1. glassy InGaZnO₄, O atom (bonded to 1 In, 1 Ga and 2 Zn; 2.72 Å from the defect) at an O vacancy holding two H (charge +2; as one H on metal and a hydroxyl; the missing O was bonded to 1 In and 2 Ga; nearest metals Ga at 1.9 Å, Ga at 2.1 Å, In at 2.3 Å, Zn at 2.9 Å and Zn at 3.1 Å): r2SCAN meta-GGA (remark: such values missed their lab check; a learned potential made the glass; includes a lasting rearrangement of the glass) NQCC C_Q for ¹⁷O -2.34 MHz, η (EFG) 0.39